1. Pt5Zn2Al (Pbam), (100) surface, 10.8 Å film: PBEsol surface energy σ 2.08 J/m²
2. K3NaNb4O12 (Im-3m): r2SCAN (remark: doubtful: the cell and its end members may not have kept one structure) enthalpy of mixing ΔH_mix from the Pm-3m end members KNbO3 and NaNbO3 1.133 meV/atom
3. Mo2O10TaV (P4mm), W atom occupying a Mo lattice site, 1 out of 4: r2SCAN cell parameter a 6.920 Å, lattice parameter c 3.962 Å, ⟨d⟩ from the doped site to its 4 NNs 1.778 Å, ΔV/V (per-atom volumes) 0.348 %
4. Al5Co4Cu (P4/mmm): HSE06 N(E) within ~0.2 eV of E_F 0.221 states/eV per atom